We ran DFT (r2SCAN) on a sheet of HfSn2S6 (+4.8% biaxial strain in its plane) and found that its mean electron effective mass is 1.08 m_e.
We ran MACE-MPA-0 (machine-learned potential) on Ba4Ga3Ge in Pmm2, No. 25 and found that its shear modulus (Hill average) is 10.13 GPa, its Young's modulus (Hill average) is 26.62 GPa, its Poisson's ratio (Hill average) is 0.314, its longitudinal speed of sound in a polycrystal is 2.765 km/s, its transverse speed of sound in a polycrystal is 1.440 km/s and its elastic Debye temperature is 146.2 K.
When Sr2NH in Fd-3m, No. 227 (on the lattice of Sr2NF) is calculated with OFR2, the computed band gap is 1.7 eV.
We ran hybrid DFT (HSE06) on Co6PtNi in C2/m, No. 12 (-1.2% uniaxial strain along [100]) and found that its computed band gap is 0.0 eV.
When Rb2Na3Br5 in C2/m (+1% uniaxial strain along [001], other dimensions held) is calculated with EV93, the computed smallest direct gap is 4.786 eV.
We ran DD-r2SCANH on scheelite-type ZrSiO4 (at 16 GPa) and found that its computed smallest direct gap is 7.239 eV and its median energy of the optical transitions is 12.99 eV.
We ran hybrid DFT (HSE06) on Mg3Sc2O6 in R3m and found that its density is 3.226 g/cm³, its mean distance to the nearest neighbour is 1.981 Å, its lattice constant a is 3.346 Å, its lattice constant c is 41.23 Å and its mean distance from the Sc site to its first shell of neighbours is 2.093 Å.
We ran DD-r2SCANH on I2Br in C2, No. 5 (+0.5% uniaxial strain along [100]) (remark: doubtful: differences from other cells or methods may come from unequal k-meshes, smearings or other settings) and found that its computed smallest direct gap is 2.506 eV.